Calculations on LuAlO3 (I4/mcm) with HSE06@PBE yield a theoretical bandgap energy of 5.93 eV.
Calculations on Pd5NiGe3 (Amm2) ((001) plane strained biaxially by -2.4%) with TPSS yield a D(E) averaged from about 0.2 eV below to about 0.2 eV above EF of 0.237 states/eV per atom, an E(ε) − E(0) of 9.733 meV per atom and an average of the two in-plane principal stresses (tension taken as positive) of -4.487 GPa.